First-principles data

amorphous Al2O3 with 7.2×10¹⁴ OH/cm², trimethylaluminium adsorbed on a full inhibitor layer of aniline (bound by aniline + OH* → C6H6N* + H2O; 4.5 per nm²), 1.11 nm² surface unit cell / r2SCAN+rVV10 (remark: one patch of a glass that a learned potential made; the slab has a lower form) / shortest Al–C distance between the molecule and an inhibitor (Al in the molecule, C in the inhibitor) 2.53 Å / precursor Al height relative to the top of the undisturbed layer (highest heavy atom) 2.0 Å / sum of the Bader net atomic charges over the adsorbed molecule -0.02 e